DFT results

According to DFT-r2SCAN, the H_i–O_i pair in α-Al2O3 (charge state +1) has a Bader charge of Al (mean over 2 atoms 3.2 Å from the defect's centre) of 2.51 e and a Bader charge of O (one atom 3.5 Å from the defect's centre) of -1.67 e.